{"compound": "Mn3Cr2Te8", "space_group": "P-3m1", "method": "r2SCAN+rVV10", "net moment [μB per atom]": 1.32}
{"compound": "RbBe2MnCl8", "space_group": "P-1, #2", "method": "r2SCAN+U+rVV10", "electron density of states mass [m_e]": 1.9, "effective density of conduction states at 300 K [per cm³]": 6.4e+19, "distance to the conduction bottom of the other spin [eV]": 2.98, "hole mass [m_e]": 2.2, "hole density of states mass [m_e]": 2.5, "effective density of valence states at 300 K [per cm³]": 9.7e+19}
{"compound": "C23H27N3O3S", "space_group": "P1, #1", "method": "r2SCAN+rVV10", "distance to the next valence band [eV]": 0.16}
{"compound": "TiNbCu", "space_group": "P4/nmm, #129", "method": "r²SCAN", "plasma frequency [eV]": 5.21, "rms Fermi velocity [×10⁵ m/s]": 4.27, "resistivity times mean free path [×10⁻¹⁶ Ω m²]": 8.05, "lowest plasma frequency [eV]": 3.70, "highest plasma frequency [eV]": 5.82, "resistivity times mean free path along best axis [×10⁻¹⁶ Ω m²]": 6.41}
{"compound": "BaBe2MnCl8", "space_group": "R-3, #148", "method": "r2SCAN+U", "calculated least direct gap [eV]": 5.19}
{"compound": "YAu2Ga2", "space_group": "P4/nmm, #129", "method": "r²SCAN", "resistivity times mean free path along worst axis [×10⁻¹⁶ Ω m²]": 14.8}
{"compound": "NiIr3O6", "space_group": "P2/m", "method": "r2SCAN+U", "magnetisation [T]": 0.17, "spin polarisation at Fermi level [%]": 54}
{"compound": "BaPtNpO6", "space_group": "P312", "method": "r²SCAN", "volume [Å³ per atom]": 16.4}
{"compound": "Ce3Am2O10", "space_group": "C2/m, #12", "method": "r²SCAN", "sizes of spin moments (with spin-orbit coupling, Am) [μB]": 4.43}
{"compound": "C14H14MnN10", "space_group": "P-1", "method": "r2SCAN+rVV10", "bulk modulus [GPa]": 17}
{"compound": "SrScPt2Zn2", "space_group": "P-3m1, #164", "method": "r²SCAN", "mean Bader basin volume (Sr) [Å³]": 20.1, "mean Bader basin volume (Sc) [Å³]": 10.7, "mean Bader basin volume (Pt) [Å³]": 29.4, "mean Bader basin volume (Zn) [Å³]": 16.8}
{"compound": "ZnGa5O8", "space_group": "F-43m, #216", "method": "r²SCAN", "volume [Å³ per atom]": 10.6}
{"compound": "A15 Mo3Al", "method": "r²SCAN", "volume [Å³ per atom]": 15.1}
{"compound": "NbNi15Sb4", "space_group": "P4/mmm, #123", "method": "r²SCAN", "mean Bader charge (Nb) [e]": 1.28, "mean Bader charge (Ni) [e]": -0.16, "mean Bader charge (Sb) [e]": 0.27}
{"compound": "Ca4Al6O12Te", "space_group": "I-43m, #217", "method": "r²SCAN", "electrons per atom (filled shells, Al 3p)": 0.7, "band centre from the valence band top (filled shells, Al 3p) [eV]": -3.90, "electrons per atom (filled shells, O 2p)": 5.3, "band centre from the valence band top (filled shells, O 2p) [eV]": -3.00, "electrons per atom (filled shells, Te 5s)": 1.8, "band centre from the valence band top (filled shells, Te 5s) [eV]": -8.57}
{"compound": "PdPtTe3", "space_group": "R-3, #148", "method": "r2SCAN+rVV10", "electrons per atom (filled shells, Te 5p)": 4.1, "band centre from the Fermi level (filled shells, Te 5p) [eV]": -3.67}